DFT results

yttrium palladium bromide (Y6PdBr10) in P-1, Se incorporated on the Br sublattice, site 2i at 0.45 0.82 0.09, in the growth that favours it most
functional: r2SCAN+rVV10 with HSE06 band edges
remark: further charges may be stable
formation energy E_f of the defect with charge -1 for a Fermi level at the top of the valence band: 0.54 eV

Zr3O3N2 in Cmcm, Cl on O's site, site 8f at 0 0.04 0.12, in the growth that favours it most
functional: r2SCAN with HSE06 band edges
defect formation energy at mid-gap: 0.93 eV

Ag2GeO3 in P212121, (001) slab, outermost layer Ag, subsurface O
functional: r²SCAN
directionally averaged tensile surface stress: -0.6 N/m

Al2SbAs in P-4m2, C on Sb's site
functional: HSE
(-/0) defect level above the top of the valence band: 0.05 eV
(-/0) defect level below the bottom of the conduction band: 1.34 eV

In2O5P in P-1, Cl incorporated on the O sublattice, site 2i at 0.26 0.99 0.04, in the growth that favours it most
functional: r2SCAN with HSE06 band edges
remark: further charges may be stable
defect formation energy at mid-gap: 0.95 eV

molybdenum nitride (Mo2N) in Pbcn
functional: r²SCAN
ΔH_f: -0.32 eV/atom
experiment: Mo2N (phase not stated): formation enthalpy = -19.5 kcal/mol (298 K)

Mg6PdO8 in Fm-3m, Mg migration by the vacancy mechanism, charge: 2, path: the easiest
functional: r2SCAN on a learned potential's paths
diffusion barrier: 0.91 eV

Ba2InGaO5 in Imma, (110) surface, ending in half a plane of InO over Ba, from the bulk band edges
functional: r²SCAN
electron affinity (EA): 2.11 eV

nickel palladium silicide (NiPd3Si4) in P21/m, isolated S impurity
functional: r²SCAN
remark: it replaces Si; with a chemical potential of 0.0 eV for the replaced atom
solution enthalpy referenced to the pure solute element: 0.89 eV

ordered Hf0.75Zr0.25O2 in P1, interstitial O, in the growth that favours it most
functional: r2SCAN with HSE06 band edges
formation energy E_f of the defect with charge +2 for a Fermi level at the top of the valence band: 1.85 eV
formation energy E_f of the defect with charge +1 for a Fermi level at the top of the valence band: 1.94 eV
formation energy E_f of the defect with charge 0 for a Fermi level at the top of the valence band: 2.72 eV
formation energy E_f of the defect with charge -1 for a Fermi level at the top of the valence band: 5.34 eV
formation energy E_f of the defect with charge -2 for a Fermi level at the top of the valence band: 7.16 eV

Ba2CaRuO6 in Fm-3m, (111) surface, ending in Ba over 3 O
functional: r²SCAN
work function Φ: 4.28 eV

HoAsO4 in I41/amd, F incorporated on the O sublattice, in the growth that favours it most
functional: r2SCAN with HSE06 band edges
defect formation energy at mid-gap: 1.23 eV

NbVO5 in Pnma, (101) surface, ending in O over 2 O and V, from the bulk band edges
functional: HSE
ionisation energy: 10.18 eV

BN, F migration by the interstitial mechanism, hexagonal, charge -1
functional: CCSD(T) embedded in RPA+
remark: this method missed its lab check
activation energy for migration in the (0 0 1) plane: 0.49 eV

Hf7ZrO16 in P1, O migration by the vacancy mechanism, charge: -2, path: the easiest that leads in all three directions
functional: r2SCAN on a learned potential's paths
energy barrier for 3D migration: 0.81 eV

HfZrO4 in Pc, Na migration by the interstitial mechanism, ordered ferroelectric, charge +1
functional: HSE
E_mig along [1 0 0]: 2.02 eV